Calculated properties

[r²SCAN] Σ5 (310)[001] symmetric tilt grain boundary in θ-CuAl2 (remark: may include another fault beside the boundary): shortest Al-Al distance = 2.64 Å, shortest Al-Cu distance = 2.38 Å, shortest Cu-Cu distance = 2.35 Å